With r²SCAN, we obtain for GaRhSc2 (P4/mmm, No. 123) a ρλ along the worst axis of 12.9 ×10⁻¹⁶ Ω m². Calculations on ScCu4Te4 (I-42m, No. 121) with r²SCAN yield a ρλ along the worst axis of 29.0 ×10⁻¹⁶ Ω m².